Calculated properties

With r²SCAN, we obtain for Y6CoNi in Pmc2_1, no. 26 a mass per unit volume of 5.13 g/cm3, an energy above the lowest-energy combination of other phases of 17 meV atom⁻¹, an energy of cohesion of 4.38 eV/atom and a density of states at the Fermi energy of 0.85 per eV per atom.
With r²SCAN, we obtain for MgTi3O in Cmcm a mass per unit volume of 4.12 g/cm3, an energy above the lowest-energy combination of other phases of 153 meV atom⁻¹, an energy of cohesion of 4.79 eV/atom and a density of states at the Fermi energy of 0.56 per eV per atom.